{"compound": "Ca₃CdO₂S₂", "space_group": "Pmm2", "method": "HSE06 hybrid DFT", "remark": "doubtful: the cell and its end members may not have kept one structure", "energy of mixing from Ca2OS and Cd2OS in the Pmmn structure [meV/atom]": -20.72}